Rh (Fm-3m, cubic), under equibiaxial tensile strain in the (100) plane, relaxed along the normal by r2SCAN meta-GGA (remark: run without spin, though a magnetic state lies lower at the highest stress) → d(Rh–Rh) of the most stretched bond at a biaxial strain of 0% 2.687 Å, d(Rh–Rh) of the most stretched bond at a biaxial strain of 0.8% 2.709 Å, d(Rh–Rh) of the most stretched bond at a biaxial strain of 2% 2.741 Å, d(Rh–Rh) of the most stretched bond at a biaxial strain of 4% 2.795 Å, d(Rh–Rh) of the most stretched bond at a biaxial strain of 6% 2.848 Å